{"compound": "rutile GeO2 (P42/mnm) with W on 4.17% of the Ge sites (1.5×10²¹ cm⁻³)", "system": "periodic array of neutral dopants, at the undoped r2SCAN lattice, site symmetry mmm, no spin-orbit coupling", "method": "LAK on r2SCAN geometries", "remark": "not checked against measurements; another form is close in energy, and other methods may prefer it", "total magnetic moment per dopant [μ_B]": 2, "local magnetic moment of W [μ_B]": 1.54, "moment carried by the atoms neighbouring tungsten [μ_B]": 0.04}
{"compound": "SiH₂-Si + HF reaction in water (Si–Si cleavage, (100)-like edge of the H-capped Si10 cage)", "system": "3 additional explicit H₂O, etchant at 1 mol L⁻¹, associative reaction path", "method": "ωB97M-V/SMD//B3LYP-D4", "remark": "this method missed its lab check; no saddle was found, so a constrained structure stands in for it", "Gibbs free energy ΔG at 25 °C of the second transition state, in which the Si–Si bond breaks, referenced to infinitely separated reactants [kJ mol⁻¹]": 94.0}
{"compound": "wurtzite AlN", "space_group": "P63mc", "system": "Ga on Al's site next to a vacancy of Al, net spin 2 μB at charge +1 and 3 μB at charge 0", "method": "DD-r2SCAN", "remark": "may be a broken-symmetry spin state", "configuration-coordinate difference ΔQ between the q = +1 and q = 0 equilibrium geometries [amu^½ Å]": 1.01, "largest atomic displacement between the +1 and 0 charge states [Å]": 0.10}
{"compound": "gas-phase dissociative ionization e⁻ + HfCp(NMe2) → HfCp + NMe2⁺ (rearranged) + 2 e⁻", "method": "B2GP-PLYP-D3(BJ)//ωB97X-D3(BJ)", "remark": "not checked against measurements; spin-contaminated", "thermochemical threshold at 0 K [eV]": 9.70}
{"compound": "C on Si's site with added H near the interface of nitrided SiO2 on 4H-SiC(11-20)", "system": "0.9 Å into the 4H-SiC from interface 1", "method": "HISS", "remark": "one site in one model; the passivant doesn't stay bonded at the defect; not checked against measurements", "binding energy with respect to atomic H (positive = exothermic binding), q = +1 → +1 [eV]": 4.99, "binding energy with respect to atomic H (positive = exothermic binding), q = 0 → 0 [eV]": 2.91, "energy released on capture of an isolated hydrogen atom from vacuum (E_F − E_V = 0 in 4H-SiC) [eV]": 4.99, "binding energy with respect to free atomic hydrogen for a mid-gap Fermi level in 4H-SiC (positive means favourable) [eV]": 3.48}
{"compound": "AlSb", "space_group": "F-43m", "system": "S on Sb's site at the Al core of the 30° Shockley partial, Burgers vector 1/6⟨112⟩, line along ⟨110⟩, glide plane (111), core structure: glide set, with its core atoms paired along the line, one defect per 17.5 Å of line", "method": "HSE06 on r2SCAN geometries", "remark": "the same calculation in r2SCAN missed its lab check in Si; includes the potential of a charged line, which depends on the cell", "segregation energy to the dislocation with E_F at VBM + 0.28 eV, sign chosen so that positive means attraction [eV]": 0.61, "segregation energy to the dislocation with E_F at VBM + 1.35 eV, sign chosen so that positive means attraction [eV]": 0.61}
{"compound": "monoclinic HfO2", "space_group": "P21/c", "system": "N on O's site next to Sn on Hf's site, charge 0, spin 1/2, on the O site with 3 Hf at a mean 2.08 Å, about C1 symmetry, nucleus: O with 4 Hf at 2.14 to 2.25 Å, 3.0 Å from the atom with the most spin", "method": "hybrid DFT (HSE06)", "remark": "this charge is never the stable one", "¹⁷O HFC principal value A_ii (lowest in magnitude) [MHz]": -2.16, "¹⁷O principal hyperfine coupling constant (middle by magnitude) [MHz]": -2.20, "¹⁷O HFC principal value A_ii (greatest in magnitude) [MHz]": -8.75, "core correction A_1c to the ¹⁷O Fermi-contact hyperfine coupling [MHz]": 1.53}
{"compound": "amorphous In-Ga-Zn oxide (In:Ga:Zn = 1:2:1)", "system": "Ga atom (bonded to 4 O at 1.82 to 1.89 Å) (the highest in coupling of 3 such), defect-free, quenched sample 6", "method": "DFT (r2SCAN)", "remark": "such values missed their lab check; a learned potential made the glass", "⁷¹Ga quadrupolar coupling constant C_Q [MHz]": 24.2, "EFG asymmetry parameter η": 0.29}
{"compound": "Y adatom on Ti(0001)", "method": "DFT-PBEsol", "remark": "the program warned about an electronic state", "closest Ti separation at the energetically most favourable adsorption site [Å]": 2.59, "z_ad − z_top(clean) at the lowest-energy site [Å]": 2.20, "adatom local spin magnetic moment, magnitude, by Hirshfeld analysis at the energetically most favourable site [μ_B]": 0.02}
{"compound": "gas-phase ligand exchange PtH2(CH3)Cp + BH3 → PtH3Cp + BH2CH3", "method": "ωB97X-D3(BJ)", "ΔS of reaction at 1 bar and 298 K [J/(mol K)]": 37.6, "change in zero-point energy on reaction [kJ mol⁻¹]": 0.5}
{"compound": "Sr-site-substituted SrTiO₃ in the perovskite structure (4 Ba per 8 f.u.)", "system": "one quasi-random cell, (111) film clamped to the lattice of SrRuO3, space group Cc", "method": "HSE06 on r2SCAN+rVV10 geometries", "remark": "not checked against measurements; for one orientation of the dopants", "calculated E_g [eV]": 3.55}
{"compound": "the gas-phase silylation ReCl5 + SiH2Cl2 → Re(SiHCl2)Cl4 + HCl", "method": "ωB97X-D3(BJ)", "remark": "an atom bridges the metal and another atom in the product", "ΔS of reaction at 1 bar and 298 K [J/(mol K)]": -7.1, "change in zero-point energy on reaction [kJ mol⁻¹]": -5.4}